Computed values

rubidium palladium molybdenum sulfide (Rb2PdMoS4) (space group Fddd, No. 70) by r2SCAN+rVV10 shifted to the HSE06 gap → static index of refraction (electronic only) 2.57, optical permittivity ε_opt 6.61, index of refraction at 589 nm 2.91, long-wavelength refractive-index anisotropy 0.421, 589 nm birefringence 1.163, photon energy hν at the 1 per micron onset of direct absorption 1.58 eV
Sr2GaPaO6 (space group P21/c) by r2SCAN shifted to the HSE06 gap → static index of refraction (electronic only) 1.93, optical permittivity ε_opt 3.73, index of refraction at 589 nm 1.96, long-wavelength refractive-index anisotropy 0.011, 589 nm birefringence 0.012, Abbe coefficient 47
bismuth nickel ruthenium oxide (Bi2NiRuO8) (space group Cmmm, No. 65) by r2SCAN+U shifted to the HSE06 gap → static index of refraction (electronic only) 3.26, optical permittivity ε_opt 10.6, index of refraction at 589 nm 2.64, long-wavelength refractive-index anisotropy 0.868, 589 nm birefringence 1.208, photon energy hν at the 1 per micron onset of direct absorption 1.17 eV
cesium barium lead sulfide (Cs2BaPb2S4) (space group C2/m, No. 12) by r2SCAN+rVV10 shifted to the HSE06 gap → static index of refraction (electronic only) 2.36, optical permittivity ε_opt 5.56, index of refraction at 589 nm 2.62, long-wavelength refractive-index anisotropy 0.160, 589 nm birefringence 0.252, photon energy hν at the 1 per micron onset of direct absorption 2.16 eV